{"compound": "bulk-phase Ir", "space_group": "Fm-3m", "system": "etch reaction Ir(s) + Hacac(g) → Ir(acac)(g) + 0.5 H2(g)", "method": "rev-vdW-DF2//r²SCAN+rVV10", "remark": "only r2SCAN+rVV10 has a lab check's verdict", "energy change of the overall reaction per etched atom [eV]": 5.53}
{"compound": "reaction Ni(dmap)* + O* → Ni(CH3N(CH2)CH2CH(CH3)O)* + OH* on Ni(111)", "system": "dmap: 1-dimethylamino-2-propoxide", "method": "optB88-vdW//rev-vdW-DF2", "remark": "the same calculation in rev-vdW-DF2 missed its lab check", "activation energy relative to the separately adsorbed reactants [eV]": 1.59}
{"compound": "substitutional N at the O site in amorphous InGaZnO4 quenched at 270 K/ps", "system": "at an O site originally bonded to Zn at 1.93 Å, In at 2.06 Å, In at 2.13 Å", "method": "HSE06 (relaxed in HSE06)", "remark": "a learned potential made the glass; not checked against measurements, and a related check on crystals missed; the RPA puts such levels lower in energy; one site in one model; includes a lasting rearrangement of the glass", "trap depth Ec − Et (-1/+1) [eV]": 0.46}
{"compound": "β-Si3N4", "system": "pair made of a Si-on-N antisite defect and interstitial H, charge +1, spin 1/2, on the N site with 3 Si at a mean 1.74 Å, about Cs symmetry, nucleus: N with 3 Si at 1.72 to 1.75 Å, 2.9 Å from the atom with the most spin, mean of 2 alike", "method": "HSE06", "remark": "this charge is never the stable one", "principal component of A(¹⁴N) with the smallest absolute value [MHz]": 5.62, "intermediate-magnitude principal value of the ¹⁴N hyperfine tensor [MHz]": 5.72, "¹⁴N HFC tensor principal value of greatest magnitude [MHz]": 9.71, "core-polarization contribution to the ¹⁴N isotropic hyperfine coupling constant [MHz]": -1.14}
{"compound": "reaction Ti(CH3CH(CH3)O)(NH3)* → Ti(CH3CH(CH3)O)* + NH3* on N/Ti-terminated TiN(100)", "method": "r²SCAN+rVV10//rev-vdW-DF2", "remark": "the same calculation in rev-vdW-DF2 missed its lab check", "transition-state energy relative to the adsorbed reactant [eV]": 0.51}
{"compound": "a-In–Ga–Zn–O with cation ratio In:Ga:Zn = 1:3:6", "system": "Ga atom (bonded to 4 O at 1.82 to 1.87 Å), defect-free, quenched sample 1", "method": "r²SCAN with semicore states", "remark": "such values missed their lab check; a learned potential made the glass", "C_Q (e²qQ/h) of ⁷¹Ga [MHz]": 26.3}
{"compound": "gas-phase dissociative ionization e⁻ + AsH2(vinyl) → AsH2⁺ + C2H3 + 2 e⁻", "method": "PBE0-D3(BJ)//ωB97X-D3(BJ)", "remark": "not checked against measurements", "thermodynamic threshold energy at 0 K [eV]": 12.48}
{"compound": "5-layer stack of InSe in AbbA BccB CaaC AbbA BccB stacking", "system": "sites lettered from the bottom, anions in capitals", "method": "r²SCAN+rVV10", "lattice constant set equal to that of the freestanding monolayer [angstrom]": 4.005}
{"compound": "pristine monoclinic ZrO2(-111)", "system": "surface Zr atom (bonded to 6 O, and to Cl of the adsorbate; 1.3 Å below the adsorbate-free surface's top heavy atom; one of 4 alike) beside reacted Si2Cl6 (split into Cl4Si2 (on O and Zr) and 2 × Cl (on Zr)), coverage 0.75 per nm²", "method": "PBEsol ΔSCF on r²SCAN+rVV10 geometries", "remark": "its lab check passed, but had no case like this; other products may be lower; less sure for a transition metal in a compound", "Zr 3d5/2 binding energy shift relative to the substrate peak [eV]": -0.03}
{"compound": "O interstitial in amorphous In-Ga-Zn-O (In:Ga:Zn = 3:2:1)", "system": "at a site where it rests at charge 0 as a peroxide ion, with O bonded to In at 2.15 Å, Zn at 2.17 Å, In at 2.55 Å, and O bonded to Ga at 1.88 Å, Zn at 2.19 Å, Fermi level at the conduction band minimum, against ½O2", "method": "HISS", "remark": "a learned potential made the glass; not checked against measurements, and a related check on crystals missed; one site in one model", "defect formation energy E^f[X^q] for q = 0 [eV]": 0.70, "defect formation energy E^f[X^q] for q = -2 [eV]": -1.77}
{"compound": "LaNi2Ge2", "space_group": "I4/mmm", "system": "r2SCAN structure", "method": "PBEsol + Boltzmann transport with a constant mean free path", "remark": "the same calculation in r2SCAN missed its lab check", "ordinary low-field Hall coefficient RH for B ∥ a at 295 K (negative for electrons) [×10⁻¹⁰ m³/C]": 2.15, "normal Hall coefficient at 295 K in a weak magnetic field parallel to c (negative for n-type conduction) [×10⁻¹⁰ m³/C]": -0.265, "orientationally averaged weak-field ordinary Hall coefficient at 295 K [×10⁻¹⁰ m³/C]": 1.35}
{"compound": "Ge(100) (2×1) reconstructed surface with every dimer atom capped by one H", "system": "reaction Ge-H* + SiMe3(NMe2) → Ge-NMe2* + SiHMe3 (SiMe3(NMe2) = (dimethylamino)trimethylsilane), 1.28 nm² cell, gas at 10 Pa", "method": "transition-state theory on optB88-vdW//r²SCAN+rVV10", "remark": "r2SCAN+rVV10 missed its lab check on sticking probabilities; with estimated vibrations", "log10 of the first-order rate constant for reaction of the adsorbed species, in s⁻¹, at 250 °C": -4.5}
{"compound": "the transition state of the gas-phase oxidative addition RhCl(PF3) + NH3 → RhH(NH2)Cl(PF3)", "system": "singlet path", "method": "ωB97X-D3(BJ)", "imaginary-mode wavenumber (magnitude) [cm⁻¹]": 972, "Σq_Hirshfeld (atoms of reactant 1) [e]": 0.06}
{"compound": "bare α-Al2O3(0001)", "system": "ordered monolayer of the alcohol C10H5F17O (R-OH → RO* + H*, R = 1H,1H,2H,2H-perfluorodecyl, H* on a surface anion)", "method": "BEEF-vdW on rev-vdW-DF2 geometries", "remark": "not checked against measurements; a small difference, which magnifies errors", "reaction energy ΔEr per molecule inserted into the monolayer (from 2.56 to 3.41 molecules/nm², negative if downhill) [eV]": -2.2}
{"compound": "clean Ru(0001)", "system": "reaction Ta(NMe2)5 → C10H29N5Ta* + H* (by C-H scission; Ta(NMe2)5 = pentakis(dimethylamido)tantalum) at a full inhibitor layer of bis(dimethylamino)dimethylsilane (bound by SiMe2(NMe2)2 → SiC6H17N2* + ½ H2; 1.9 per nm²), 1.57 nm² cell, gas at 10 Pa", "method": "transition-state theory on r²SCAN+rVV10", "remark": "not checked against measurements; a product has no bond to the surface, and might desorb; an unconfirmed saddle; the inhibitors move aside, over an unknown barrier; with estimated vibrations", "log10 of the back-reaction rate constant in s⁻¹ at 250 °C": 5.8}
{"compound": "amorphous In-Ga oxide (In:Ga = 1:1)", "system": "In atom (bonded to 6 O; 3.24 Å from the defect) at interstitial H (charge -1; as H on metal; nearest metals Ga at 1.6 Å, Ga at 2.0 Å, Ga at 2.8 Å, In at 3.2 Å and In at 3.2 Å)", "method": "HSE06 on r²SCAN geometries", "remark": "such values missed their lab check, which had only other elements; a learned potential made the glass; usually not the lowest form at this charge", "QCC C_Q for In-115 [MHz]": -257}